First-principles data

Compound, System, Method, Shortest Mn-Ni distance from the solute [Å], Shortest Mn-Al distance from the solute [Å], Bader charge of the Mn solute [e], Hirshfeld magnetic moment of the Mn solute [μB], Voronoi volume of the Mn solute [Å³]
Mn at an Al site of the [11̄0] Σ9 (221) symmetric tilt grain boundary in NiAl with the CsCl structure, "most favorable segregation site, 1 solute per 0.74 nm²", r2SCAN, 2.46, 2.64, 0.54, 3.69, 13.3